At the r2SCAN+rVV10 level, chalcopyrite NaPN2 shows a ρ of 3.19 g cm⁻³, a ΔE vs. competing phases of -227 meV per atom and a crystal binding energy relative to isolated atoms of 4.42 eV atom⁻¹.